Calculated properties

Substitutional chlorine on the oxygen site (site 2 of 2) in O6 Sn2 Ti1 (space group P42/mnm) (1/24 substitution) was studied in r2SCAN+D3(BJ)-ATM, where its cell spin magnetic moment equals 1 μB and its largest on-site spin moment equals 0.282 μB.

A neutral In vacancy (site 4 of 4) in In4Se3S (space group P3m1) (32-atom cell) was studied in rev-vdW-DF2 (remark: doubtful), where its cell spin magnetic moment equals 0.493 μB and its largest on-site spin moment equals 0.049 μB.

Substitutional nitrogen on the oxygen site (site 2 of 8) in Nb1 O10 Sb1 Ta2 (space group Cm) (with 10% nitrogen) was studied in SCAN, where its cell spin magnetic moment equals 1 μB and its largest on-site spin moment equals 0.586 μB.

Within r2SCAN, substitutional barium on the cesium site in Cs1 Te1 (space group Pbam) (with 25% barium) is found to have a cell spin magnetic moment of 1 μB and a largest on-site spin moment of 0.385 μB.

Neutral germanium on the iodine site (site 1 of 2) in Ge1 I2 Sr4 Te1 (space group P2/m) (32 atoms/cell) was studied in r2SCAN+D3(BJ) (remark: doubtful: the moment doesn't fit the electron count, so bands are partly filled on this k-mesh), where its cell spin magnetic moment equals 2 μB and its largest on-site spin moment equals 0.656 μB.

Sr substituting for Rb in Rb2PdH6 (space group Fm-3m) (1 in 8) was studied in HSE06 (remark: doubtful), where its cell spin magnetic moment equals 0.250 μB and its largest on-site spin moment equals 0.014 μB.

A neutral Cl vacancy in CuH3NCl (space group I213) (48-atom cell) was studied in r2SCAN, where its cell spin magnetic moment equals 1 μB and its largest on-site spin moment equals 0.131 μB.

A neutral vacant oxygen site (site 2 of 3) in Ba1 O6 V2 (space group C2/m) (27 atoms/cell) was studied in PBEsol+U, where its cell spin magnetic moment equals 2 μB and its largest on-site spin moment equals 0.824 μB.

Within AM05, substitutional phosphorus on the silicon site (site 8 of 10) in Ge1 Si10 Sn1 (space group Pmm2) (1/20 substitution) (remark: doubtful) is found to have a cell spin magnetic moment of 0.092 μB and a largest on-site spin moment of 0.008 μB.

Within r2SCAN+D3(BJ), a neutral vacant antimony site (site 3 of 5) in Bi1 Sb5 Te9 (space group P3m1) (45 atoms/cell) (remark: doubtful: the moment doesn't fit the electron count, so bands are partly filled on this k-mesh) is found to have a cell spin magnetic moment of 1.261 μB and a largest on-site spin moment of 0.086 μB.

Within r2SCAN, substitutional manganese on the zinc site in LN-type ZnTiO3 (with 12.5% manganese) is found to have a cell spin magnetic moment of 5 μB and a largest on-site spin moment of 4.423 μB.

Within PBEsol+D3(BJ), substitutional germanium on the gallium site (site 6 of 7) in Al1 As6 Ga7 P2 (space group R3m) (1/21 substitution) (remark: doubtful) is found to have a cell spin magnetic moment of 0.000 μB and a largest on-site spin moment of 0.000 μB.

V substituting for Se (site 1 of 2) in ε-InSe (space group P-6m2) (1 in 16) was studied in LDA (remark: doubtful: the moment doesn't fit the electron count, so bands are partly filled on this k-mesh), where its cell spin magnetic moment equals 3.534 μB and its largest on-site spin moment equals 2.647 μB.

A neutral Bi vacancy (12-fold site) in Ba5Bi2O2 (space group P4/mmm) (36-atom cell) was studied in r2SCAN (remark: doubtful: the moment doesn't fit the electron count, so bands are partly filled on this k-mesh), where its cell spin magnetic moment equals 0.500 μB and its largest on-site spin moment equals 0.009 μB.

Within AM05+U, a neutral interstitial oxygen atom in Be1 Cr1 La3 S7 (space group P63) (24 atoms/cell) (remark: not the ground state) is found to have a cell spin magnetic moment of 5.999 μB and a largest on-site spin moment of 3.181 μB.

Within PBEsol, substitutional indium on the cadmium site (next to 4 Se) in Cd3 Se2 Te3 Zn2 (space group Cm) (1/9 substitution) (remark: doubtful: the moment doesn't fit the electron count, so bands are partly filled on this k-mesh) is found to have a cell spin magnetic moment of 0.556 μB and a largest on-site spin moment of 0.108 μB.

Within r2SCAN+D3(BJ)-ATM, a neutral vacant copper site in C2 Cs1 Cu1 (space group P42/mmc) (32 atoms/cell) is found to have a cell spin magnetic moment of 0.909 μB.

Within r2SCAN+D3(BJ), substitutional arsenic on the selenium site (site 1 of 2) in B1 P1 Se4 (space group P222) (1/32 substitution) (remark: doubtful: two programs disagree under rVV10) is found to have a cell spin magnetic moment of 1 μB.

Within vdW-DF2, substitutional phosphorus on the oxygen site (site 1 of 3) in α-LaB3O6 (1/36 substitution) is found to have a cell spin magnetic moment of 1 μB and a largest on-site spin moment of 0.779 μB.

Nb substituting for Sn in chalcopyrite ZnSnP2 (space group I-42d) (1 in 8) was studied in revTPSS, where its cell spin magnetic moment equals 1 μB and its largest on-site spin moment equals 0.725 μB.

Within PBEsol, a neutral tellurium interstitial in Ag1 In1 Mn1 Te3 (space group P1) (36 atoms/cell) is found to have a cell spin magnetic moment of 0.000 μB and a largest on-site spin moment of 4.142 μB.

A neutral Cl vacancy in ZrCl2I2 (space group P2/c) (30-atom cell) was studied in r2SCAN+D3(BJ)-ATM, where its cell spin magnetic moment equals 1 μB and its largest on-site spin moment equals 0.456 μB.

Substitutional indium on the platinum site (next to 6 Se) in a sheet of Pt2 S1 Se3 (1/12 substitution) was studied in PBEsol, where its cell spin magnetic moment equals 0.914 μB and its largest on-site spin moment equals 0.097 μB.

Within r2SCAN+rVV10, substitutional bromine on the sulfur site (site 2 of 3) in Mo1 S3 Se1 W1 (space group P-3m1) (1/18 substitution) (remark: doubtful: the moment doesn't fit the electron count, so bands are partly filled on this k-mesh) is found to have a cell spin magnetic moment of 0.624 μB and a largest on-site spin moment of 0.144 μB.

Substitutional manganese on the cobalt site in Co1 F6 Sn1 (space group R-3) (1/4 substitution) was studied in PBEsol, where its cell spin magnetic moment equals 14 μB and its largest on-site spin moment equals 4.292 μB.

Substitutional cobalt on the manganese site in F6 Mn1 Na1 Rb2 (space group I4/mmm) (1/4 substitution) was studied in N12 (remark: doubtful: the moment doesn't fit the electron count, so bands are partly filled on this k-mesh), where its cell spin magnetic moment equals 15.01 μB and its largest on-site spin moment equals 3.445 μB.

A neutral vacant calcium site (site 2 of 2) in Ca3 In1 N3 (space group Cmcm) (28 atoms/cell) was studied in AM05 (remark: doubtful: the moment doesn't fit the electron count, so bands are partly filled on this k-mesh), where its cell spin magnetic moment equals 1.568 μB and its largest on-site spin moment equals 0.289 μB.

Within SOGGA11, substitutional zinc on the aluminum site in Al1 In2 N4 Sc1 (space group P3m1) (1/4 substitution) (remark: doubtful: the moment doesn't fit the electron count, so bands are partly filled on this k-mesh) is found to have a cell spin magnetic moment of 0.747 μB and a largest on-site spin moment of 0.134 μB.

Within vdW-DF2, substitutional manganese on the iron site in Fe3 O14 Sb1 Si2 Sr3 (space group P321) (1/6 substitution) (remark: not the ground state) is found to have a cell spin magnetic moment of 28.99 μB and a largest on-site spin moment of 4.009 μB.

Substitutional zirconium on the hafnium site in Hf1 Mg1 O6 V2 (space group R3) (1/4 substitution) was studied in PBEsol, where its cell spin magnetic moment equals 16 μB and its largest on-site spin moment equals 1.578 μB.

Within r2SCAN, substitutional platinum on the indium site in As1 In1 (1/16 substitution) (remark: doubtful: the moment doesn't fit the electron count, so bands are partly filled on this k-mesh) is found to have a cell spin magnetic moment of 1.887 μB and a largest on-site spin moment of 0.500 μB.

Mn substituting for Si in tetragonal SiS2 (space group I-42d) (1 in 8) was studied in BLYP, where its cell spin magnetic moment equals 3.001 μB and its largest on-site spin moment equals 2.740 μB.